DFT results

orthorhombic TiCu2 [No. 63], (010) face, 9.0 Å film by LDA → workfunction 4.8 eV
MgYAuAg, slab model of the (110) surface, about 7 Å thick, with Hg for the outermost Ag by PBEsol → workfunction 3.6 eV
Fe2CoPdNi2, slab model of the (100) surface, about 11 Å thick (on the ordered crystal's own axes), with Mn for the outermost Ni by HSE06 → workfunction 3.7 eV
orthorhombic ZrIr [No. 63], (001) face, 6.5 Å film by PBEsol → workfunction 4.3 eV
La3IrPt [C2/m], (100) surface, 14.2 Å film by r2SCAN → workfunction 2.6 eV
tetragonal TiRhPtAu [No. 119], (100) face, 9.9 Å film by PBEsol → workfunction 4.7 eV
tetragonal SmB2C2 [No. 127], (101) face, 6.1 Å film by PBEsol → workfunction 3.1 eV
tetragonal CaLa2As2 [No. 127], (100) face, 8.0 Å film by HSE06 → workfunction 3.0 eV
tetragonal Ir4Cu [No. 87], (101) face, 12.8 Å film by r2SCAN → workfunction 4.9 eV
cubic VMo [No. 221], (110) face, 6.4 Å film by LDA → workfunction 4.6 eV
monoclinic TaSnSSe3 [No. 6], free-standing 2D crystal, 4 layers by HSEsol (remark: doubtful) → workfunction 5.3 eV
hexagonal Ti2PdN [No. 194], (11-20) face, 5.9 Å film by PBEsol → workfunction 3.5 eV